DFT results

* InGa₂Al₃N₆ (P3m1), neutral vacancy on the Al sublattice (V_Al) (site 2 of 3), 36-atom supercell: DFT-LDA (remark: doubtful: the moment doesn't fit the electron count, so bands are partly filled on this k-mesh) calculated maximum bandgap in the neighbourhood of the Fermi energy 1.236 eV, calculated gap between the highest occupied and lowest unoccupied levels 0.000 eV
* Pt(001) surface, film 17.9 angstroms in thickness: rVV10 electronic DOS in a window of about ±0.2 eV centered on the Fermi energy 1.916 states/eV per atom
* Co₂P(001) surface (Pnma), film 13.1 angstroms in thickness: PET-OMat-S (machine-learned potential) surface energy per unit area 1.82 J/m2
* ordered WS₀.₅Se₁.₅ (P3m1): hybrid DFT (HSE06) calculated maximum bandgap in the neighbourhood of the Fermi energy 1.329 eV, calculated gap between the highest occupied and lowest unoccupied levels 1.329 eV
* ordered Sn₁.₅Ge₁.₅N₄ (P6̄), C incorporated on the N sublattice (C_N) (next to 3 Sn), site fraction 1/16: DFT (PBE) total spin magnetic moment of the cell 1 Bohr magnetons, maximum local spin moment 0.351 Bohr magnetons
* Ca2CuO3 (Immm), (001) surface, 12.0 Å film: DFT (PBEsol) (remark: doubtful) electronic DOS in a window of about ±0.2 eV centered on the Fermi energy 0.112 states/eV per atom
* YTaO₄ (P2₁): DFT (PBE) hole effective mass (harmonic mean over directions) 1.865 m₀
* ordered Mg₀.₅Zn₀.₅O(112̄0) surface (R3m), film 6.5 angstroms in thickness: DFT (r2SCAN) VBM depth below vacuum 5.75 eV
* tetragonal SiS2 (I-42d), (110) surface, 11.4 Å film: DFT (PBE) E_vac − E_CBM 4.30 eV
* SnGe₂Te₃(010) surface (Cm), film 8.5 angstroms in thickness: HSE06@PBE calculated E_gap 0.93 eV
* 4H-CdI₂, two-dimensional (2D) nanosheet, 1-layer slab: PBE+D3(BJ) E_vac − E_CBM 3.85 eV
* Ta₂Ga₃ (P4/m): DFT (PBE) formation enthalpy -0.13 eV per atom